Calculated properties

Calculations on Pt₃Ag₇ (space group Pmm2) with EAM (force field) yield a bulk modulus B of 124 GPa.
Calculations on CdHg₂Se₂Te (space group Cmc2₁) with Stillinger-Weber (force field) yield a bulk modulus B of 49 GPa.
With r2SCAN, we obtain for Na₂LiRh₃S₆ (space group R3̄) a bulk modulus B of 75 GPa.
Calculations on HfZn₃Ga₃ (space group R3̄m) with HSE06 yield a bulk modulus B of 81 GPa.
With PET-OMAD-S (machine-learned potential), we obtain for InAlPSb (space group Cm) a bulk modulus B of 57 GPa.
With PBEsol, we obtain for Nb₄Mo₂SiGe₃ (space group Amm2) a bulk modulus B of 205 GPa.
With r2SCAN, we obtain for CaLaCo4As4 (space group P4/mmm) (remark: doubtful) a bulk modulus B of 96 GPa.
With PET-OMAD-S (machine-learned potential), we obtain for Zr₂Cu₃AgSi₄ (space group C222) a bulk modulus B of 142 GPa.